First-principles data

An In atom (bonded to 6 O; 2.44 Å from the defect) at interstitial H (charge +1; as a hydroxyl; nearest metals In at 2.4 Å, Zn at 2.5 Å, Zn at 2.6 Å, In at 2.6 Å and Ga at 2.7 Å) in a-InGaZnO<sub>4</sub> was studied in HSE06 on r2SCAN geometries (remark: such values missed their lab check, which had only other elements; a learned potential made the glass), where its quadrupole coupling C_Q of ¹¹⁵In equals -189 MHz.